Simulation summary

MgRuCo$_{2}$C in P4/mmm, no. 123 was studied in r2SCAN, where its polycrystalline P-wave velocity equals 5.541 km/s, its speed of sound (shear waves, polycrystal) equals 2.938 km/s and its Debye temperature from elastic constants equals 432.0 K.